At the r²SCAN level, HfReB4 [Pbam] shows a mass density of 11.78 g/cm³, an E_hull (compound itself excluded from the hull) of 209 meV per atom, a cohesive energy Ec of 6.97 eV atom⁻¹ and a Fermi-level density of states of 0.14 per eV per atom.

According to r²SCAN, the (331) face of LiAgSb (lithium silver antimonide) [F-43m] has a γ_surf of 0.62 J m-2.

At the r²SCAN+U level, MnPtO₄ (manganese platinum oxide) [P2/c] shows a maximum atomic magnetic moment μ_max of 2.58 μB, a net magnetization of 0.00 T and an energy of the lowest non-ferromagnetic order relative to the ferromagnetic state of -7.7 meV per magnetic atom.

According to HSE06, LaBaTlSi₃O₉ [Cc] has a largest principal value of the lattice thermal conductivity tensor at 300 K (HSE06) of 0.91 W m-1 K-1.

According to r²SCAN, quasi-harmonic to first order, Be₂GeO₄ [P2₁/c] has a direction-averaged linear expansion coefficient αL(300 K) computed with the r2SCAN functional of 4.5 ppm/°C, a mean linear CTE (300–1000 K, r2SCAN) of 7.1 ppm/°C, a Grüneisen γ (300 K, r²SCAN) of 0.58 and a r2SCAN thermal pressure coefficient at 300 K of 1.52 MPa/K.

According to r²SCAN, from the Fermi surface, Ni3Sn-type Ni₃Zr has an average unscreened plasma frequency of 2.42 eV.

According to r²SCAN, CaCu4P2 [R-3m] has a vF (rms) of 5.42 10⁵ m/s, a ħω_p,a of 3.26 eV, a plasma energy along the b direction of 3.26 eV and a c-axis plasma frequency of 2.76 eV.

At the r²SCAN level, ScCoH₆ (scandium cobalt hydride) [R-3m] shows a total magnetic moment per atom of 0.00 μB per atom.

According to vdW-DF-cx, TeSe₂ [P-3m1] has a volume of 26.3 Å³ per atom.

At the r²SCAN level, Mg₂CdAs₂ (magnesium cadmium arsenide) [I4₁/acd] (temperature: 300) shows a r2SCAN BTE lattice thermal conductivity along c at 300 K of 0.97 W m-1 K-1.

At the r²SCAN+rVV10 level, the (100) face of ZnSb₂ (zinc antimonide) [P4₃2₁2] shows a γ_surf of 0.53 J m-2.

At the r²SCAN level, CaTi₂O₄ (calcium titanium oxide) [Cmcm] shows a modulus of elasticity in shear of 98 GPa and an E of 252 GPa.

According to Boltzmann equation in r²SCAN+U, CuCrO2 [P63/mmc] (temperature: 300, grain: 1000) has a mean fractional linewidth ⟨Γ/ω⟩ at T = 300 K from the r2SCAN+U phonon Boltzmann equation of 0.82 % and a relative contribution of phonon coherences to the lattice thermal conductivity at 300 K (BTE, r2SCAN+U) of 0.33 %.

At the HSE06 level, RbSnSb [P63mc] shows a computed direct band gap of 0.66 eV, a mass density of 4.62 g/cm³ and an E_hull (compound itself excluded from the hull) of -25 meV per atom.

At the r²SCANh level, BaTaNbO₆ (barium tantalum niobium oxide) [P6₃] shows a total magnetic moment per atom of 0.00 μB per atom.

At the HSE06 level, Sc₂O₂Te [P-3m1] shows a computed VBM–CBM gap of 0.37 eV.